Calculated properties

* C18H8BrClF2O3 (P-1): r2SCAN+rVV10 shortest C–H distance 1.08 angstrom, shortest C–O distance 1.22 angstrom, shortest C–F distance 1.34 angstrom, NN C–C separation 1.37 angstrom, shortest C–Cl distance 1.74 angstrom, shortest C–Br distance 1.90 angstrom
* Au1 Pd14 Te1 (Amm2): DFT-r2SCAN NN Pd–Pd separation 2.74 angstrom, shortest Pd–Au distance 2.76 angstrom, shortest Pd–Te distance 2.76 angstrom
* LaNiRhGaSn (P4/nmm): DFT-r2SCAN shortest Ni–Ga distance 2.45 angstrom, shortest Ni–Sn distance 2.54 angstrom, shortest Rh–Sn distance 2.62 angstrom, shortest La–Ga distance 3.26 angstrom
* Al3 Sc2 Si2 (C2/m): DFT-r2SCAN NN Si–Si separation 2.33 angstrom, shortest Al–Si distance 2.53 angstrom, shortest Sc–Si distance 2.73 angstrom
* In2 Mg1 Rh2 (P4/mbm): DFT-r2SCAN shortest Rh–In distance 2.67 angstrom, shortest Mg–Rh distance 2.86 angstrom
* Ag2 Ba1 Mg2 Sn2 (R-3m): DFT-r2SCAN shortest Ag–Sn distance 2.83 angstrom, shortest Mg–Ag distance 2.87 angstrom, shortest Ba–Sn distance 3.60 angstrom
* Hf2 Li1 N4 Y1 (Cmcm): DFT-r2SCAN shortest Li–N distance 1.87 angstrom, shortest Hf–N distance 2.16 angstrom, shortest Y–N distance 2.34 angstrom
* C9H11ClFNPd (P-1): r2SCAN+rVV10 shortest H–C distance 1.08 angstrom, shortest C–F distance 1.36 angstrom, NN C–C separation 1.38 angstrom, shortest N–C distance 1.47 angstrom, shortest Pd–C distance 1.97 angstrom, shortest Pd–Cl distance 2.34 angstrom
* Cs1 I6 Sc1 Y1 (C2): r2SCAN+rVV10 shortest Sc–I distance 2.93 angstrom, shortest Y–I distance 3.00 angstrom, shortest Cs–I distance 3.75 angstrom
* NbRu4Sn3 (I4/mmm): DFT-r2SCAN shortest Nb–Ru distance 2.75 angstrom, shortest Ru–Sn distance 2.75 angstrom
* K1 Li6 O6 Sb1 (R-3m): DFT-r2SCAN shortest Li–O distance 1.94 angstrom, shortest Sb–O distance 2.02 angstrom, shortest K–Li distance 2.95 angstrom
* O3 Re1 Yb1 (Pnma): DFT-r2SCAN shortest Re–O distance 2.03 angstrom, shortest Yb–O distance 2.28 angstrom
* ordered BaIn0.25Ga0.75 (Pmm2): DFT-r2SCAN NN Ga–Ga separation 2.66 angstrom, shortest In–Ga distance 2.77 angstrom, shortest Ba–Ga distance 3.48 angstrom, shortest Ba–In distance 3.62 angstrom
* SrCa2NpN4 (Imma): DFT-r2SCAN shortest Np–N distance 1.99 angstrom, shortest Ca–N distance 2.48 angstrom, shortest Sr–N distance 2.56 angstrom
* Sc1 Te4 Tl2 Y1 (P2/m): r2SCAN+rVV10 shortest Sc–Te distance 2.97 angstrom, shortest Y–Te distance 3.06 angstrom, shortest Tl–Te distance 3.38 angstrom
* Al6 Nb1 W1 (P4/mmm): DFT-r2SCAN NN Al–Al separation 2.70 angstrom, shortest Nb–Al distance 2.70 angstrom, shortest W–Al distance 2.70 angstrom